According to r²SCAN, a (101) slab of Gd-Fe-Al compound GdFeAl₄ [Pmma] has a surface energy per unit area of 1.56 J/m^2.

At the r²SCAN level, a (211) slab of Mg-Ru compound Mg₃Ru₂ [P4₁32] shows a surface energy per unit area of 1.53 J/m^2.

According to r²SCAN, the wolframite-type ScNbO₄ (010) surface has a surface energy per unit area of 0.96 J/m^2.

According to r²SCAN, the La₂B₄O₉ (110) surface [P1̄] has a surface energy per unit area of 0.80 J/m^2.

At the r²SCAN level, the scheelite SrWO₄ (112) surface shows a surface energy per unit area of 0.64 J/m^2.

According to r²SCAN, a (112̄0) slab of Co₄GaGe₃ (cobalt gallium germanide) [R3] has a surface energy per unit area of 1.40 J/m^2.

According to r²SCAN+rVV10, the In₂GeI₈ (021) surface [C2/m] has a surface energy per unit area of 0.16 J/m^2.

At the r²SCAN level, the (001) surface of Al2O3 [Pbcn] shows a surface energy per unit area of 1.96 J/m^2. When Al2O3 (phase not stated) is measured, the mean surface energy is 0.9 J/m².

According to r²SCAN, a (113) slab of Mn-Fe compound MnFe₄ [Fmmm] has a surface energy per unit area of 2.26 J/m^2.

At the r²SCAN level, a (010) slab of Y-Ni-Ga compound Y₃Ni₂Ga₇ [Cmmm] (ISPIN = 1) shows a surface energy per unit area of 0.98 J/m^2.

At the r²SCAN level, a (111) slab of Mg₃Fe₂₀B₆ (magnesium iron boride) [Fm3̄m] shows a surface energy per unit area of 2.32 J/m^2.

At the r²SCAN level, a (100) slab of Co₃SnB (cobalt tin boride) [Pm3̄m] shows a surface energy per unit area of 1.71 J/m^2.

At the r²SCAN level, the (101) surface of Na2BaSiS4 [I-42m] (remark: perhaps lowered by a distortion) shows a surface energy per unit area of 0.49 J/m^2.

According to r²SCAN, the (110) surface of BaIn6 [Cmmm] (remark: perhaps lowered by a distortion) has a surface energy per unit area of 0.47 J/m^2.

At the r²SCAN level, a (010) slab of Er₃ZrN₄ (erbium zirconium nitride) [Cmmm] shows a surface energy per unit area of 1.35 J/m^2.

At the r²SCAN level, a (221) slab of Ca₃GaN (calcium gallium nitride) [Pm3̄m] shows a surface energy per unit area of 0.79 J/m^2.

At the r²SCAN level, a (151) slab of Fe-Co compound Fe₅Co [Cmmm] shows a surface energy per unit area of 2.75 J/m^2.

At the PBEsol level, the (010) surface of Ti4Cr2Ge5 [Ibam] (no spin) shows a surface energy per unit area of 1.75 J/m^2.

According to r²SCAN, the β-Co₂SiO₄ (100) surface has a surface energy per unit area of 1.30 J/m^2.

According to r²SCAN, a (001) slab of Hf-V-Tc compound HfVTc [Imma] has a surface energy per unit area of 2.92 J/m^2.

According to r²SCAN, a (111) slab of Ni-Zn-Al compound Ni₄ZnAl₃ [Pmmm] (ISPIN = 1) has a surface energy per unit area of 1.93 J/m^2.

According to r²SCAN, a (010) slab of Na₂NiSe₂ (sodium nickel selenide) [Cmc2₁] (ISPIN = 1) has a surface energy per unit area of 0.54 J/m^2.

According to r²SCAN, a (120) slab of NaFe₄B₄ (sodium iron boride) [P4₂/n] has a surface energy per unit area of 1.79 J/m^2.

At the r²SCAN level, the YBO₃ (210) surface [Pnma] shows a surface energy per unit area of 0.95 J/m^2.